Computed values

Experiment gives MgSiO3 (enstatite, Pbca) a band gap of 8.8 eV (300 K, normal-incidence specular reflectance). We ran MS0 on high-pressure clinoenstatite (MgSiO3) and found that its calculated maximum gap around the Fermi energy is 5.551 eV and its calculated ε(lowest unoccupied) − ε(highest occupied) is 5.551 eV.

We ran HSE06 hybrid DFT on Sc2 Te3 (11-20) (space group No. 148) (film 10.6 angstroms in thickness) and found that its calculated energy band gap is 1.3 eV.

When a neutral Mg-on-La antisite (12-fold site) in MgLa3Ag4 (space group P4/mmm) (32-atom cell) is calculated with r²SCAN+D3(BJ)+SOC, the electronic density of states near the Fermi level (within about 0.4 eV) is 0.832 states/eV per atom.

When Hg1 S2 Te3 Zn4 (11-20) (space group No. 160) (film 4.1 angstroms in thickness) is calculated with HSE06 hybrid DFT, the calculated energy band gap is 3.1 eV.